First-principles data

| formula | symmetry | method | calculated energy difference ΔE (absorption onset minus band gap) [eV] | absorption threshold for vertical transitions at α = 10 μm⁻¹ [eV] | direct absorption coefficient at 589 nm [per μm] | η_max of an ideal 0.5 μm thick solar cell (direct transitions only) [%] |
|---|---|---|---|---|---|---|
| WTiFeO6 | P4_2nm | r2SCAN+U shifted to the HSE06 gap | 0.27 | 2.64 | 3.7 | 22.8 |